RPBE on rescaled r2SCAN geometries run on Ir (Fm-3m), free-standing 1.78 nm thick (111) film, 8 atomic layers, with 7.8 N atoms/nm² adsorbed in an ordered layer on the top face (remark: this method missed its lab check on elements' work functions) finished: electron work function W, mean of the top and bottom sides = 5.71 eV
r2SCAN+rVV10 run on clean Cu(111) surface, full inhibitor layer of benzenethiol (bound by PhSH → C6H5S* + ½ H2), 1.48 nm² supercell, coverage of 5.4 molecules/nm² (remark: the full layer is bonded otherwise than a lone molecule) finished: electron work function = 3.28 eV
PBEsol on rescaled r2SCAN geometries run on Mo3Al (Pm-3n, No. 223), unsupported (100) film with a thickness of 0.68 nm, made, slab of 5 atomic layers ending in aluminum/molybdenum planes on both sides (remark: this method missed its lab check on elements' work functions) finished: work function Φ = 4.69 eV
r²SCAN run on PtAl (P213, No. 198), unsupported (111) film with a thickness of 1.13 nm, made, thickness: 16 atomic layers, surfaces: nonequivalent, top termination: Pt, cut 0.87 Å above the next Al layer (remark: this method missed its lab check on elements' work functions) finished: electron work function W, mean of the top and bottom sides = 4.73 eV
r2SCAN+rVV10 run on Fe grown pseudomorphically on Pt(110), θ = 1 ML (remark: the slab's magnetism may be an artefact) finished: WF = 3.96 eV, min. distance, first deposited layer to substrate platinum atoms = 2.47 Å, atoms-in-molecules (AIM) charge per atom of the first layer = 0.75 e, abs(ms) per atom in the topmost layer, Hirshfeld partitioning = 3.53 Bohr magnetons, d-band center of the top layer relative to the Fermi level = -2.03 eV
rev-vdW-DF2 run on SiH/IrSi(011), Si-terminated (axes b < a < c), slab area 1.57 × 10⁻¹⁴ cm² per cell finished: work function for an areal density of 0.6 adsorbates per nm² = 4.84 eV, average Bader charge per adsorbate at a coverage of 0.6 nm⁻² = 0.69 e, work function for an areal density of 2.5 adsorbates per nm² = 4.59 eV, average Bader charge per adsorbate at a coverage of 2.5 nm⁻² = 0.59 e, work function for an areal density of 5.7 adsorbates per nm² = 4.35 eV, average Bader charge per adsorbate at a coverage of 5.7 nm⁻² = 0.47 e
RPBE on rescaled r2SCAN geometries run on CoSi2 (Fm-3m, No. 225), unsupported (111) film with a thickness of 0.61 nm, made, 6 atomic layers thick, terminated on each side by Si 0.77 Å above the next Co plane before relaxation, ordered top-side O adsorption at 8.2×10¹⁴ atoms/cm² (remark: this method missed its lab check on elements' work functions) finished: electron work function W, mean of the top and bottom sides = 5.96 eV
RPBE on rescaled r2SCAN geometries run on NiSi2 (Fm-3m, No. 225), unsupported (111) film with a thickness of 3.11 nm, made, 30 atomic planes, both surfaces ending in Si 0.78 Å above the adjacent Ni plane as cut (remark: this method missed its lab check on elements' work functions) finished: work function Φ = 4.50 eV
PBEsol on rescaled r2SCAN geometries run on Ta (Im-3m, No. 229), unsupported (100) film with a thickness of 0.66 nm, made, 4-layer slab (remark: this method missed its lab check on elements' work functions) finished: work function Φ = 3.93 eV
rev-vdW-DF2 run on adlayer of atomic Si on Si-terminated hexagonal MoSi2(10-11), slab area 1.07 × 10⁻¹⁴ cm² per cell finished: work function for an areal density of 0.9 adsorbates per nm² = 5.06 eV, average Bader charge per adsorbate at a coverage of 0.9 nm⁻² = -0.01 e, work function for an areal density of 3.7 adsorbates per nm² = 5.00 eV, average Bader charge per adsorbate at a coverage of 3.7 nm⁻² = 0.03 e, work function for an areal density of 5.6 adsorbates per nm² = 4.85 eV, average Bader charge per adsorbate at a coverage of 5.6 nm⁻² = 0.02 e
r2SCAN+rVV10 run on initially bare cubic TaN(100), after adsorbing 1.3 F per nm², 0.77 nm² cell (remark: the starting surface has a lower form) finished: WF = 3.75 eV, shift in work function (ΔΦ) caused by the surface modification = 0.63 eV
RPBE on rescaled r2SCAN geometries run on Ag (Fm-3m, No. 225), unsupported (111) film with a thickness of 1.9 nm, made, 8-layer slab (remark: this method missed its lab check on elements' work functions) finished: work function Φ = 4.18 eV